Simulation summary

Formula  Symmetry  Case  Functional  Remark  Result
tetragonal FeAlGe  I4mm  Sn_Ge, 1 in 9  mBEEF  doubtful: it includes the strain energy of another functional's geometry  substitution energy 1.07 eV
Ca2MnO4  -  (010) film, about 14 Å thick (on the ordered crystal's own axes)  GGA-PBEsol  -  magnetic moment 0.43 μB/atom
FeCo8Ni3  P-31m  -  PET-OMat-S (machine-learned potential)  -  formation energy 0.01 eV/atom
LiBaGaP2  C2/m  (100) surface, 10.8 Å film  r²SCAN  -  ionization potential 3.31 eV